DFT results

With HISS, we obtain for a Se vacancy with added 2 H near the interface of amorphous HfO2 on monolayer WSe2 (1.6 Å from interface 1, on the WSe2 monolayer side) (remark: one site in one model; one charge is only metastable; the same calculation in HSE06 missed its lab check) an E(-1/-2) − Ev, 1L-WSe2 of 1.88 eV and an E(-3/-4) − Ev, 1L-WSe2 of 2.41 eV.